Computed values

Within harmonic transition-state theory on rev-vdW-DF2, the reaction CO* → C* + O* on Si-terminated Mo3Si(110) precovered with 3.0 CO per nm² (supercell area of 1.35 nm²) (remark: this method missed its lab check on clean surfaces' barriers; any barrier to entering the layer is left out) is found to have a log10 of the reactive sticking probability at 300 °C, assuming no blocking by the layer of -5.6.
Within harmonic transition-state theory on optB88-vdW//rev-vdW-DF2, the reaction RhCl(CO)2* → RhCl(CO)* + CO* on Rh(211) precovered with 5.6 Cl per nm² (1.07 nm² cell) (remark: the same calculation in rev-vdW-DF2 missed its lab check on clean surfaces' barriers; the layer rearranges into a higher form than its reference, and a lower one may exist; any barrier to entering the layer is left out; may be too fast, as any rise to the separated fragments isn't counted) is found to have a log10 of the reactive sticking probability at 300 °C, assuming no blocking by the layer of 0.0.
Within harmonic transition-state theory on RPBE//rev-vdW-DF2, the reaction SiH(CH3)3* → SiH(CH3)2* + CH3* on Ir(111) precovered with 1.9 hfac per nm² (1.61 nm² cell, hfac: hexafluoroacetylacetonate) (remark: the barrier may be too high, as the path starts above the reactants' lowest state; may be too fast, as any rise to the separated fragments isn't counted; further bonds break past the saddle) is found to have a log10 of the reactive sticking probability at 300 °C, assuming no blocking by the layer of -32.6.
Within harmonic transition-state theory on optB88-vdW//rev-vdW-DF2, SiH3N(CH3)2* → SiH2N(CH3)2* + H* on Ni/Si-terminated NiSi(111) with 8.6 preadsorbed CO per nm² (supercell area of 1.16 nm²) (remark: the same calculation in rev-vdW-DF2 missed its lab check on clean surfaces' barriers; the barrier may be too high, as the path starts above the reactants' lowest state; the surface itself rearranges; the layer rearranges into a higher form than its reference, and a lower one may exist; may be too fast, as any rise to the separated fragments isn't counted) is found to have a log10 of the reactive sticking probability at 300 °C, assuming no blocking by the layer of -8.2.
Within harmonic transition-state theory on optB88-vdW//rev-vdW-DF2, the reaction MoH2Cp2* → MoH2(Cp)* + (Cp)* on Mo(321) precovered with 1.8 (Cp) per nm² (supercell area of 1.67 nm²) (remark: the same calculation in rev-vdW-DF2 missed its lab check on clean surfaces' barriers; the barrier may be far too high, as the path may not begin at the reactant's lowest pose; any barrier to entering the layer is left out; may be too fast, as any rise to the separated fragments isn't counted) is found to have a log10 of the reactive sticking probability at 300 °C, assuming no blocking by the layer of 0.0.
the reaction HCOOH* → CHOH* + O* on Ru(10-15) precovered with 0.6 cymene per nm² (1.69 nm² cell, cymene: p-cymene) was studied in harmonic transition-state theory on r²SCAN+rVV10//rev-vdW-DF2 (remark: the same calculation in rev-vdW-DF2 missed its lab check on clean surfaces' barriers; the barrier may be far too high, as the path may not begin at the reactant's lowest pose; the search may have missed a lower arrangement of the layer; any barrier to entering the layer is left out), where its log10 of the reactive sticking probability at 300 °C, assuming no blocking by the layer equals 0.0.
Within harmonic transition-state theory on RPBE//rev-vdW-DF2, the reaction RuH2(PF3)4* → RuH2(PF3)3* + PF3* on Al-terminated RuAl(100) precovered with 4.3 C2H5 per nm² (1.61 nm² cell) (remark: the barrier may be too high, as the path starts above the reactants' lowest state; may be too fast, as any rise to the separated fragments isn't counted) is found to have a log10 of the reactive sticking probability at 300 °C, assuming no blocking by the layer of -39.8.
the reaction EtCpH* → (EtCp)* + H* on Si-terminated NiSi2(111) precovered with 13.0 Si per nm² (1.15 nm² cell, EtCpH: 1-ethylcyclopentadiene) was studied in harmonic transition-state theory on RPBE//rev-vdW-DF2 (remark: the barrier may be too high, as the path starts above the reactants' lowest state; the surface itself rearranges), where its log10 of the reaction probability per incident gas molecule at 300 °C equals -12.8.